CoMnB [Fmmm, #69]; r²SCAN; N(EF): 0.35 per eV per atom
Mn2LaGe2 [I4/mmm, #139]; r²SCAN; per-atom electron population of the occupied Ge(4s) states: 1.4; EF-referenced center of mass of the occupied Ge 4s partial DOS: -9.02 eV; per-atom electron population of the occupied Ge(4p) states: 3.3; EF-referenced center of mass of the occupied Ge 4p partial DOS: -2.93 eV